DFT results

* ZnEt2 adsorbed on AlN(0001), with NH2 on three in four of the top Al atoms and NH3 on the rest, coverage 1.00 per nm², intact: rev-vdW-DF2//r2SCAN+rVV10 (remark: not checked against measurements; the slab has an unscreened polarization field) binding energy to the surface (negative if bound) -0.47 eV
* o-HfO2 (space group Pca2_1), vacancy-vacancy pair (Vac_Hf–Vac_O), charge -3, spin 1/2, on the O site with 3 Hf at a mean 2.10 Å, about C1 symmetry, nucleus: O with 4 Hf at 2.07 to 2.25 Å, 5.41 Å from the atom with the most spin: hybrid DFT (HSE06) (remark: the electron may be partly the host's own) PAW-sphere p spin population of the atom 0.008 electrons